DFT results

Ge<sub>3</sub>(BO<sub>3</sub>)N<sub>3</sub> (P6<sub>3</sub>/m) (species: N2) was studied in r2SCAN meta-GGA, where its energy required to liberate one N<sub>2</sub> molecule equals 0.57 eV per molecule and its first-step weight loss due to N<sub>2</sub> release equals 8.8 %.